DFT results

formula, space group, system, method, remark, result
orthorhombic CoCu3, "Cmcm, #63", "(001)-oriented surface, 7.0 Å film", DFT (PBE), doubtful: it includes the strain energy of another functional's geometry, surface formation energy 2.02 J m-2
trigonal Ca2NCl (calcium nitride chloride), "P-3m1, #164", "(11-20)-oriented surface, 3.6 Å film", DFT (PBEsol), -, valence band maximum below the vacuum level 2.03 eV
hexagonal InMnO3, "P63/mmc, #194", "neutral Mn vacancy defect, 30-atom cell, from the pure elements", DFT (PBE), not the ground state; doubtful: it includes the strain energy of another functional's geometry, formation energy E_f 3.13 eV
rhombohedral Mg2InGa3O8, "R-3m, #166", -, PW91, -, electron band mass 0.26 m₀
gamma-indium monoselenide, -, "atomically thin sheet, 2 layers", PBE+D3(BJ), -, cleavage energy 0.31 J m-2
rhombohedral Na2Cd3SeS3, "R3m, #160", -, PET-OMAD-S (machine-learned potential), -, B0 39 GPa
Zn2PI, -, "neutral Zn vacancy defect (3-fold site) in a sheet, 36-atom cell", DFT (PBE), doubtful, total magnetic moment per cell 0.500 μB; largest atomic spin magnetic moment 0.049 μB
quaternary Heusler MnCoNiSn, "F-43m, #216", -, revPBE, -, density of states within about 0.4 eV of the Fermi energy 0.665 states/eV per atom; spin polarisation in the vicinity of the Fermi level -31.15 %; largest atomic spin magnetic moment 3.632 μB
orthorhombic Ga3AsSb2, "Cmc21, #36", "Si substitutional on Ga (site 2 of 3), 16.7% Si", DFT (PBEsol), -, lattice parameter a 4.325 Å; lattice parameter b 21.45 Å; unit-cell parameter c 6.843 Å; mean distance between the dopant and its 4 nearest neighbours 2.562 Å; relative change in mean atomic volume -0.046 %
monoclinic Ti2GeSi3, "C2, #5", -, DFT (PBE), -, mean atomic volume 14.7 A^3/atom
ZnSiN2, P3m1, "(11-20) surface, 6.2 Å film", HSE06@PBE, -, theoretical band-gap energy 2.64 eV
orthorhombic NiSi3P4, "Fmm2, #42", "Ga substitutional on Si (site 2 of 2), under +0.75% of biaxial strain in the (110) plane, 1 in 12", DFT (PBEsol), -, ΔE_sub -0.06 eV